Simulation summary

Formula & Space group & Case & Functional & Remark & Result \\
\hline
IrSe₂ & Pnma & conduction-band electrons & r2SCAN with spin–orbit coupling & The undoped crystal's own electrons and holes change the coefficient by 10 μV/K or more up to 10²¹ per cm³ at 300 K, up to 10²¹ at 600 K and up to 10²¹ at 900 K, and the second set's often at heavier doping and lower temperature too. Those values, of which some even have their sign reversed, hang on the overlap, and on giving electrons and holes the same relaxation time. r2SCAN can close a real gap. HSE06 gives these bands no gap & peak τ-scaled power factor σS²/τ at room temperature 2.1 ×10¹⁰ W/(m K² s); peak τ-scaled power factor σS²/τ at 600 K 1.2 ×10¹⁰ W/(m K² s); peak τ-scaled power factor σS²/τ at 900 K 0.50 ×10¹⁰ W/(m K² s) \\
Ag₂CaF₈ & P4/mcc & - & DFT-r2SCAN & - & calculated E_g^dir 1.86 eV \\
CdMg₄S₅ & I4̄m2 & holes in the valence band & r2SCAN with spin–orbit coupling & - & peak τ-scaled power factor σS²/τ at room temperature 16 ×10¹⁰ W/(m K² s); peak τ-scaled power factor σS²/τ at 600 K 29 ×10¹⁰ W/(m K² s); peak τ-scaled power factor σS²/τ at 900 K 40 ×10¹⁰ W/(m K² s) \\
CuPdYSi₂ & I4̄m2 & - & DFT-r2SCAN & - & TCR at room temperature 0.38 % per K; ρ(77 K) 1.5 uOhm cm; lowest 8 nm nanowire resistivity among the three axes at room temperature 18 uOhm cm; current-weighted electron mean free path at room temperature 12 nm; Drude relaxation time at room temperature 14 fs; Wiedemann–Franz estimate of κ_e at room temperature 66 W m-1 K-1 \\